Computed values

At the RPBE on rescaled PBEsol geometries level, adsorbed atomic H on the (111) surface of Pt in Fm-3m (unreconstructed, with the A step (close-packed, with a square microfacet), on the vicinal (557) surface with terraces 13.6 Å wide, one H per 8.3 Å of step, with H in the terrace's middle, in an fcc hollow, bonded to 3 Pt of the terrace) (remark: not checked against measurements; a single point with large forces left, so relaxing it would change the energy) shows an energy relative to the most stable terrace site of 0.04 eV.
According to r2SCAN+rVV10 on rescaled PBEsol geometries, atomic fluorine adsorbed on the (110) surface of molybdenum in No. 229 (unreconstructed, with the step along [1-11], on the vicinal (5 4 -1) surface with terraces 11.5 Å wide, one F per 8.1 Å of step, with F in the terrace's middle, bonded to 3 Mo of the terrace) (remark: not checked against measurements) has an energy relative to the most stable terrace site of 0.00 eV.
At the PBEsol level, atomic nitrogen adsorbed on the (0001) surface of ruthenium in No. 194 (unreconstructed, with the B step (close-packed, with a triangular microfacet), on the vicinal (01-19) surface with terraces 10.5 Å wide on average, between A and B steps in turn, one N per 8.1 Å of step, with N at the step, bonded to 2 Ru of the step's edge) (remark: not checked against measurements) shows an energy relative to the most stable terrace site of 0.45 eV.
According to RPBE on rescaled PBEsol geometries, adsorbed atomic Se on the (111) surface of Cu in Fm-3m (unreconstructed, with the B step (close-packed, with a triangular microfacet), on the vicinal (332) surface with terraces 11.7 Å wide, one Se per 7.6 Å of step, with Se in the terrace's middle, in an hcp hollow, bonded to 3 Cu of the terrace) (remark: not checked against measurements) has an energy relative to the most stable terrace site of 0.01 eV.
According to r2SCAN+rVV10 on rescaled PBEsol geometries, atomic chlorine adsorbed on the (111) surface of silver in No. 225 (unreconstructed, with the A step (close-packed, with a square microfacet), on the vicinal (557) surface with terraces 14.1 Å wide, one Cl per 8.6 Å of step, with Cl at the step, in an hcp hollow, bonded to 2 Ag of the step's edge and 1 Ag of the terrace) (remark: not checked against measurements) has an energy relative to the most stable terrace site of -0.14 eV.